Computed values

- La2Ni3 in P-3m1, No. 164, hydrogen in an interstitial position: DFT-PBE binding energy of one added H atom 0.81 eV, volume that one added H atom takes up 0.2 Å³, change of the cell's net moment with one H atom added 0.00 μB
- ScTiSb in Cmcm: r2SCAN+rVV10 magnetic moment 0.0 μB/atom